Formula; Space group; Functional; net spin moment [μB/atom]
BaNiO3Rb; Cmce; PBE+U; 0.00
LiCrO2; C2/m; PBE+U; 0.00